{"formula": "one gallium atom on an unsupported 1H-phase NbS2 monolayer with one sulfur vacancy on the upper side", "xc": "rev-vdW-DF2", "remark": "the same calculation in r2SCAN+rVV10 missed its lab check; a site away from the opening is lower", "−ΔE_ads at the most stable site, relative to the free atom [eV]": 3.03, "most favorable site energy measured from bulk gallium [eV]": -0.36, "energy change from an adatom on the pristine sheet to the most stable site [eV]": 0.40}
{"formula": "single Ni adatom on a free-standing pristine 1T-PtSe2 monolayer", "xc": "HSE06+rVV10 on r²SCAN+rVV10 geometries", "remark": "the same calculation in r2SCAN+rVV10 missed its lab check", "−ΔE_ads at the most stable site, relative to the free atom [eV]": 1.58}
{"formula": "Au adatom on free-standing 1H-MoS2 monolayer with a Mo monovacancy", "xc": "rev-vdW-DF2 on r²SCAN+rVV10 geometries", "remark": "the same calculation in r2SCAN+rVV10 missed its lab check", "−ΔE_ads at the most stable site, relative to the free atom [eV]": 3.58, "relative energy of the permeation transition state (reference: isolated atom) [eV]": -3.47, "energy change from an adatom on the pristine sheet to the most stable site [eV]": -2.69, "transition-state energy for passing through the sheet, relative to an adatom on the pristine sheet [eV]": -2.57}
{"formula": "one Al atom on free-standing pristine monolayer h-BN", "xc": "rev-vdW-DF2 on r²SCAN+rVV10 geometries", "remark": "the same calculation in r2SCAN+rVV10 missed its lab check", "−ΔE_ads at the most stable site, relative to the free atom [eV]": 0.32, "relative energy of the permeation transition state (reference: isolated atom) [eV]": 5.34}
{"formula": "lone Hf atom on a substrate-free pristine 1H-MoTe2 single layer", "xc": "r²SCAN+rVV10", "remark": "this method missed its lab check", "−ΔE_ads at the most stable site, relative to the free atom [eV]": 5.88, "most favorable site energy measured from bulk hafnium [eV]": 0.80}
{"formula": "Al", "sg": "Fm-3m", "case": "O-P pair (interstitial O and P on Al's site), 108-site supercell, 3.18 Å apart, sharing 2 host neighbours, O beside 4 Al", "xc": "RPBE on rescaled r²SCAN geometries", "remark": "not checked against measurements; takes r2SCAN's k-mesh correction, which is too large for this functional", "binding energy of the complex (positive if association is favoured) [eV]": 0.117}
{"formula": "one Cr atom on free-standing monolayer 1T-HfSe2 with one Se vacancy in the upper face", "xc": "r²SCAN+rVV10", "remark": "this method missed its lab check", "−ΔE_ads at the most stable site, relative to the free atom [eV]": 2.45, "most favorable site energy measured from bulk chromium [eV]": 1.30, "energy change from an adatom on the pristine sheet to the most stable site [eV]": -0.27}
{"formula": "Cu", "sg": "Fm-3m", "case": "Cl-O pair (Cl on Cu's site and interstitial O), 108-site supercell, 2.57 Å apart, sharing no host neighbours, O beside 5 Cu", "xc": "PBEsol on rescaled r²SCAN geometries", "remark": "not checked against measurements", "binding energy of the complex (positive if association is favoured) [eV]": 0.473}
{"formula": "Ru single atom + V_S(top) + V_S(bottom), nearest pair, in free-standing 1T-SnS2 monolayer", "xc": "rev-vdW-DF2 on r²SCAN+rVV10 geometries", "remark": "the same calculation in r2SCAN+rVV10 missed its lab check", "−ΔE_ads at the most stable site, relative to the free atom [eV]": 6.47, "relative energy of the permeation transition state (reference: isolated atom) [eV]": -5.02, "energy change from an adatom on the pristine sheet to the most stable site [eV]": -0.89, "transition-state energy for passing through the sheet, relative to an adatom on the pristine sheet [eV]": 0.56}
{"formula": "one Ni atom on free-standing monolayer 1H-MoS2 with Nb in place of one Mo", "xc": "RPBE on r²SCAN+rVV10 geometries", "remark": "the same calculation in r2SCAN+rVV10 missed its lab check", "−ΔE_ads at the most stable site, relative to the free atom [eV]": 3.09, "energy change from an adatom on the pristine sheet to the most stable site [eV]": -0.44}
{"formula": "isolated Li atom on unsupported graphene with a 21.8° tilt GB made up of five- and seven-membered rings", "xc": "r²SCAN+rVV10", "remark": "this method missed its lab check", "−ΔE_ads at the most stable site, relative to the free atom [eV]": 1.84, "relative energy of the permeation transition state (reference: isolated atom) [eV]": 1.56, "most favorable site energy measured from bulk lithium [eV]": -0.22, "ΔETS for passing through the sheet (ref. bulk Li) [eV]": 3.18, "energy change from an adatom on the pristine sheet to the most stable site [eV]": -0.46, "transition-state energy for passing through the sheet, relative to an adatom on the pristine sheet [eV]": 2.95}
{"formula": "one Pb atom on free-standing pristine monolayer 1T-PtSe2", "xc": "r²SCAN+rVV10", "remark": "this method missed its lab check; may not be converged", "−ΔE_ads at the most stable site, relative to the free atom [eV]": 1.79, "relative energy of the permeation transition state (reference: isolated atom) [eV]": 1.12, "most favorable site energy measured from bulk lead [eV]": 1.31, "ΔETS for passing through the sheet (ref. bulk Pb) [eV]": 4.22}
{"formula": "single Nb atom on freestanding 1H-phase TaS2 monolayer with two S vacancies on opposite faces at nearest sites", "xc": "RPBE on rev-vdW-DF2 geometries", "remark": "the same calculation in r2SCAN+rVV10 missed its lab check; a lower state that displaces an atom of the sheet isn't counted", "−ΔE_ads at the most stable site, relative to the free atom [eV]": 5.80, "energy change from an adatom on the pristine sheet to the most stable site [eV]": 0.01}
{"formula": "one Mo atom on free-standing monolayer 1H-WS2 with two S vacancies, one in each face and as close as they can be", "xc": "rev-vdW-DF2 on r²SCAN+rVV10 geometries", "remark": "the same calculation in r2SCAN+rVV10 missed its lab check", "−ΔE_ads at the most stable site, relative to the free atom [eV]": 3.88, "relative energy of the permeation transition state (reference: isolated atom) [eV]": -0.70, "energy change from an adatom on the pristine sheet to the most stable site [eV]": -2.90, "transition-state energy for passing through the sheet, relative to an adatom on the pristine sheet [eV]": 0.28}
{"formula": "one Pb atom on free-standing monolayer h-BN with a single N vacancy", "xc": "rev-vdW-DF2 on r²SCAN+rVV10 geometries", "remark": "the same calculation in r2SCAN+rVV10 missed its lab check", "−ΔE_ads at the most stable site, relative to the free atom [eV]": 2.14, "relative energy of the permeation transition state (reference: isolated atom) [eV]": 4.24, "energy change from an adatom on the pristine sheet to the most stable site [eV]": -1.65, "transition-state energy for passing through the sheet, relative to an adatom on the pristine sheet [eV]": 4.73}
{"formula": "single Cd adatom on free-standing monolayer h-BN with an H-terminated six-atom ring vacancy (6 rim atoms, one H each)", "xc": "rev-vdW-DF2 on r²SCAN+rVV10 geometries", "remark": "the same calculation in r2SCAN+rVV10 missed its lab check", "−ΔE_ads at the most stable site, relative to the free atom [eV]": 0.12, "relative energy of the permeation transition state (reference: isolated atom) [eV]": 1.76, "energy change from an adatom on the pristine sheet to the most stable site [eV]": 0.01, "transition-state energy for passing through the sheet, relative to an adatom on the pristine sheet [eV]": 1.89}
{"formula": "intermetallic NiAl", "sg": "Pm-3m", "case": "defect pair formed by two off-centre O-on-Ni substitutionals, CsCl type structure, 108-site supercell, 2.64 Å apart, on lattice sites 2.86 Å apart, sharing no host neighbours, one O beside 1 Ni and 4 Al, one O beside 4 Al", "xc": "PBEsol on rescaled r²SCAN geometries", "remark": "not checked against measurements; may include binding to the vacancy beside O; the interaction reaches far, so further shells and periodic images may matter", "binding energy of the complex (positive if association is favoured) [eV]": 1.196}
{"formula": "one Pd atom on a free-standing 1H-MoS2 sheet missing one complete MoS_6 trigonal prism", "xc": "HSE06+rVV10 on r²SCAN+rVV10 geometries", "remark": "the same calculation in r2SCAN+rVV10 missed its lab check; the empty opening is metastable", "−ΔE_ads at the most stable site, relative to the free atom [eV]": 4.96, "energy change from an adatom on the pristine sheet to the most stable site [eV]": -2.80}
{"formula": "Mo", "sg": "Im-3m", "case": "Al-F pair (Al on Mo's site and F off-centre on a vacant Mo site), 108-site supercell, 2.45 Å apart, on lattice sites 2.73 Å apart, sharing 1 host neighbour, F beside 4 Mo", "xc": "RPBE on rescaled r²SCAN geometries", "remark": "the same calculation in r2SCAN missed its lab check on indium's pairs in Cu and Ag; may include binding to the vacancy beside F", "binding energy of the complex (positive if association is favoured) [eV]": 0.255}
{"formula": "one Rh atom on free-standing monolayer 1T-HfS2 with two S vacancies, one in each face and as close as they can be", "xc": "r²SCAN+rVV10", "remark": "this method missed its lab check", "−ΔE_ads at the most stable site, relative to the free atom [eV]": 6.74, "relative energy of the permeation transition state (reference: isolated atom) [eV]": -4.95, "most favorable site energy measured from bulk rhodium [eV]": -0.95, "ΔETS for passing through the sheet (ref. bulk Rh) [eV]": 0.84, "energy change from an adatom on the pristine sheet to the most stable site [eV]": -2.54, "transition-state energy for passing through the sheet, relative to an adatom on the pristine sheet [eV]": -0.75}
{"formula": "single Na atom on freestanding 1H-phase TaS2 monolayer with two S vacancies on opposite faces at nearest sites", "xc": "RPBE on rev-vdW-DF2 geometries", "remark": "the same calculation in r2SCAN+rVV10 missed its lab check", "−ΔE_ads at the most stable site, relative to the free atom [eV]": 2.38, "relative energy of the permeation transition state (reference: isolated atom) [eV]": 0.85, "energy change from an adatom on the pristine sheet to the most stable site [eV]": 0.31, "transition-state energy for passing through the sheet, relative to an adatom on the pristine sheet [eV]": 3.54}
{"formula": "one Bi atom on free-standing monolayer 1T-HfSe2 with one Se vacancy in the upper face", "xc": "r²SCAN+rVV10", "remark": "this method missed its lab check; may not be converged", "−ΔE_ads at the most stable site, relative to the free atom [eV]": 2.96, "relative energy of the permeation transition state (reference: isolated atom) [eV]": 1.42, "most favorable site energy measured from bulk bismuth [eV]": -0.41, "ΔETS for passing through the sheet (ref. bulk Bi) [eV]": 3.97, "energy change from an adatom on the pristine sheet to the most stable site [eV]": -2.69, "transition-state energy for passing through the sheet, relative to an adatom on the pristine sheet [eV]": 1.68}
{"formula": "Pb/1H-MoS2 free-standing monolayer with two adjacent top-face S monovacancies (one Pb atom)", "xc": "HSE06+rVV10 on r²SCAN+rVV10 geometries", "remark": "the same calculation in r2SCAN+rVV10 missed its lab check", "−ΔE_ads at the most stable site, relative to the free atom [eV]": 3.74, "relative energy of the permeation transition state (reference: isolated atom) [eV]": 2.57, "energy change from an adatom on the pristine sheet to the most stable site [eV]": -2.63, "transition-state energy for passing through the sheet, relative to an adatom on the pristine sheet [eV]": 3.68}
{"formula": "isolated Ir atom on a suspended pristine GaSe monolayer", "xc": "HSE06+rVV10 on r²SCAN+rVV10 geometries", "remark": "the same calculation in r2SCAN+rVV10 missed its lab check", "−ΔE_ads at the most stable site, relative to the free atom [eV]": 5.91}
{"formula": "one Re atom on a free-standing 1H-MoS2 sheet missing one complete MoS_6 trigonal prism", "xc": "r²SCAN+rVV10", "remark": "this method missed its lab check; includes a lasting relaxation of the sheet; the empty opening is metastable; a second code binds it more weakly; a lower state that displaces an atom of the sheet isn't counted", "−ΔE_ads at the most stable site, relative to the free atom [eV]": 7.82}
{"formula": "single Co atom on freestanding 1H-phase WSe2 monolayer with two Se vacancies on opposite faces at nearest sites", "xc": "r²SCAN+rVV10", "remark": "this method missed its lab check", "−ΔE_ads at the most stable site, relative to the free atom [eV]": 3.37, "relative energy of the permeation transition state (reference: isolated atom) [eV]": -1.89, "most favorable site energy measured from bulk cobalt [eV]": 1.52, "ΔETS for passing through the sheet (ref. bulk Co) [eV]": 3.01, "energy change from an adatom on the pristine sheet to the most stable site [eV]": -1.66, "transition-state energy for passing through the sheet, relative to an adatom on the pristine sheet [eV]": -0.18}
{"formula": "lone Al adatom on a suspended 1H-MoS2 sheet, one layer thick, strained 6% in biaxial tension, with two nearest S vacancies on opposite surfaces", "xc": "r²SCAN+rVV10", "remark": "this method missed its lab check", "−ΔE_ads at the most stable site, relative to the free atom [eV]": 4.49, "relative energy of the permeation transition state (reference: isolated atom) [eV]": -3.85, "most favorable site energy measured from bulk aluminum [eV]": -0.76, "ΔETS for passing through the sheet (ref. bulk Al) [eV]": -0.12, "energy change from an adatom on the pristine sheet to the most stable site [eV]": -2.03, "transition-state energy for passing through the sheet, relative to an adatom on the pristine sheet [eV]": -1.38}
{"formula": "Rh adatom on free-standing O-doped 1H-MoSe2 monolayer (one upper-face Se replaced by O)", "xc": "HSE06+rVV10 on r²SCAN+rVV10 geometries", "remark": "the same calculation in r2SCAN+rVV10 missed its lab check", "−ΔE_ads at the most stable site, relative to the free atom [eV]": 2.42, "relative energy of the permeation transition state (reference: isolated atom) [eV]": -0.67, "energy change from an adatom on the pristine sheet to the most stable site [eV]": 0.00, "transition-state energy for passing through the sheet, relative to an adatom on the pristine sheet [eV]": 1.75}
{"formula": "one Au atom on free-standing single-layer h-BN with one missing B atom, under 4% biaxial tensile strain", "xc": "HSE06+rVV10 on r²SCAN+rVV10 geometries", "remark": "the same calculation in r2SCAN+rVV10 missed its lab check", "−ΔE_ads at the most stable site, relative to the free atom [eV]": 4.16, "relative energy of the permeation transition state (reference: isolated atom) [eV]": -3.55, "energy change from an adatom on the pristine sheet to the most stable site [eV]": -3.77, "transition-state energy for passing through the sheet, relative to an adatom on the pristine sheet [eV]": -3.16}
{"formula": "one Cs atom on free-standing monolayer 1H-MoS2 with one S vacancy in the upper face", "xc": "HSE06+rVV10 on r²SCAN+rVV10 geometries", "remark": "the same calculation in r2SCAN+rVV10 missed its lab check", "−ΔE_ads at the most stable site, relative to the free atom [eV]": 3.39, "relative energy of the permeation transition state (reference: isolated atom) [eV]": 7.79, "energy change from an adatom on the pristine sheet to the most stable site [eV]": -1.22, "transition-state energy for passing through the sheet, relative to an adatom on the pristine sheet [eV]": 9.97}
{"formula": "single Y atom on unsupported graphene with one V_C point defect", "xc": "RPBE on r²SCAN+rVV10 geometries", "remark": "the same calculation in r2SCAN+rVV10 missed its lab check", "−ΔE_ads at the most stable site, relative to the free atom [eV]": 5.68, "relative energy of the permeation transition state (reference: isolated atom) [eV]": -0.54, "energy change from an adatom on the pristine sheet to the most stable site [eV]": -4.73, "transition-state energy for passing through the sheet, relative to an adatom on the pristine sheet [eV]": 0.41}
{"formula": "single Mg atom on suspended graphene with a hexavacancy (one C6 ring missing) whose 6 rim atoms are each saturated with one H", "xc": "HSE06+rVV10 on r²SCAN+rVV10 geometries", "remark": "the same calculation in r2SCAN+rVV10 missed its lab check", "−ΔE_ads at the most stable site, relative to the free atom [eV]": 0.23, "relative energy of the permeation transition state (reference: isolated atom) [eV]": 2.17, "energy change from an adatom on the pristine sheet to the most stable site [eV]": -0.06, "transition-state energy for passing through the sheet, relative to an adatom on the pristine sheet [eV]": 2.34}